Within r2SCAN, yttrium oxytelluride (Y₂O₂Te) (No. 70) (at a temperature of 300 K) is found to have a Λ_median of heat-carrying phonons of 20 nm, a median speed of heat-carrying phonons of 2.3 km/s and a median relaxation time of heat-carrying phonons of 9.6 ps.
LaRhTeO₆ (No. 163) (at a temperature of 600 K) was studied in r2SCAN, where its Λ_median of heat-carrying phonons equals 12 nm, its median speed of heat-carrying phonons equals 2.5 km/s and its median relaxation time of heat-carrying phonons equals 4.9 ps.